DFT results

Compound	Symmetry	Method	Result
argyrodite BrLi₆O₅P	-	r2SCAN	electron density of states mass 0.55 m_e; effective density of conduction states at 300 K 1e+19 per cm³; distance to the next conduction band 2.21 eV; hole mass 43 m_e; hole density of states mass 37 m_e; effective density of valence states at 300 K 5.8e+21 per cm³
hexagonal BCo₄Gd	P6/mmm, hexagonal	r2SCAN	unscreened plasma energy of free electrons 3.12 eV; least unscreened plasma energy over polarisations 2.59 eV; lowest plasmon 15.30 eV; plasmonic quality −ε1/ε2 at 633 nm 0.10; sunlight absorbed by an opaque piece 40 %; daylight through a 10 nm film 21 %
monoclinic S₄TeY₅	C2/m, monoclinic	r2SCAN	unscreened plasma energy of free electrons 4.18 eV; least unscreened plasma energy over polarisations 3.42 eV; lowest plasmon 2.76 eV; width of clear window above plasmon 0.00 eV; plasmonic quality −ε1/ε2 at 633 nm 1.5; sunlight absorbed by an opaque piece 34 %
rhombohedral Ca₂KO₆Pu	R3, rhombohedral	r2SCAN	magnetisation 0.074 T
monoclinic Ag₂Br₅La	C2/c, monoclinic	r2SCAN+rVV10	volume 30.4 Å³ per atom
orthorhombic Ag₄InZn₈	Pmm2, orthorhombic	r2SCAN	nearest neighbours (Zn–Zn) 2.63 Å; nearest neighbours (Ag–Zn) 2.71 Å; nearest neighbours (Zn–In) 2.79 Å
orthorhombic calcium magnesium oxide	Pmmn, orthorhombic	HSE06	calculated least direct gap 5.95 eV; calculated band gap with spin-orbit coupling 5.95 eV
monoclinic As₂La₆PSb₃	C2/m, monoclinic	r2SCAN+rVV10	states at the Fermi level per eV per atom of its element (P 3p) 0.031
WC-type zirconium monosulfide	-	r2SCAN	sunlight absorbed by an opaque piece 52 %; daylight through a 10 nm film 25 %; width of hyperbolic range 0.00 eV; mean interband ε2 from 800 to 2500 nm 15
orthorhombic Ca₃LaNP₂	Immm, orthorhombic	r2SCAN	bulk over shear modulus 1.59; longitudinal sound speed 6.06 km/s; transverse sound speed 3.55 km/s; mean sound speed 3.93 km/s; Debye temperature 406 K; minimum lattice thermal conductivity 0.88 W/(m K)
orthorhombic F₂H₄NO₂P	Pnma, orthorhombic	HSE06	calculated band gap 7.40 eV
orthorhombic AuGa₃Ti₂	Imm2, orthorhombic	r2SCAN	shear modulus 65.0 GPa; Young's modulus 168 GPa; Poisson ratio 0.29; density 8.75 g/cm³; hydrostatic bulk modulus 130 GPa; universal anisotropy index 0.14